Computed values

[r2SCAN+rVV10] initially clean Si(100)-p(2×2) with buckled dimers after adsorption of 16.9 F atoms per nm², 1.18 nm² surface cell (remark: a rebuilt layer, which a real surface needn't reach; from a provisional projection): mean Si–Si back-bond ICOHP before modification (intact bonds, lifted surface Si bonded to 3 added F) = -5.71 eV, ICOHP averaged over the remaining back bonds to Si after the modification step, for a lifted surface Si bonded to 3 of the added F atoms = -5.92 eV